Calculated properties

Calculations on a P atom occupying an O lattice site in quartz (silica) (space group No. 154) (net spin 2 μB at charge +1 and 1 μB at charge 0) with DD-r2SCAN (remark: the spin is unsure; such values missed their lab check) yield a Franck–Condon relaxation energy in charge state +1 after a vertical transition from charge state 0 of 1.29 eV, a Huang–Rhys factor S for relaxation in charge state +1 from the geometry of charge state 0 of 34, an effective mode energy in charge state +1, one-dimensional +1/0 configuration coordinate of 31 meV, a Franck–Condon relaxation energy in charge state 0 after a vertical transition from charge state +1 of 1.37 eV, a Huang–Rhys factor S for relaxation in charge state 0 from the geometry of charge state +1 of 35 and an effective mode energy in charge state 0, one-dimensional +1/0 configuration coordinate of 32 meV.

With DD-r2SCAN, we obtain for F on O's site in monoclinic HfO2 (space group P21/c) (on the O site with 3 Hf neighbours at a mean 2.08 Å, net spin 1 μB at charge 0 and 0 μB at charge -1) (remark: a lower electronic state was found; such values missed their lab check) a Franck–Condon relaxation energy in charge state 0 after a vertical transition from charge state -1 of 0.85 eV, a Huang–Rhys factor S for relaxation in charge state 0 from the geometry of charge state -1 of 23, an effective mode energy in charge state 0, one-dimensional 0/-1 configuration coordinate of 28 meV, a Franck–Condon relaxation energy in charge state -1 after a vertical transition from charge state 0 of 0.62 eV, a Huang–Rhys factor S for relaxation in charge state -1 from the geometry of charge state 0 of 16 and an effective mode energy in charge state -1, one-dimensional 0/-1 configuration coordinate of 27 meV.